Co1 Cu10 Pt1 (C2/m) | PET-OMat-S (machine-learned potential) | mean atomic volume 12 Å³/atom
Al1 Cu1 Zr1 (P-6m2) | PBEsol | isotropic aggregate VS 3.051 km/s | Debye temperature ΘD from the average sound velocity 398.3 K
Cr1 I6 Na2 Sn1 (R3) | r2SCAN | DOS near EF (about ±0.2 eV) 0.377 states/eV per atom | degree of spin polarisation around EF 100 % | highest spin moment of any atom 3.922 Bohr magnetons
Co3 Ti1 Zn2 (P4/mmm) | PBEsol | calculated density 8.434 g/cc | avg. NN distance rNN 2.466 Å | lattice parameter along the a axis 2.899 Å | unit-cell parameter c 8.324 Å | mean Ti-site bond distance (CN = 8) 2.477 Å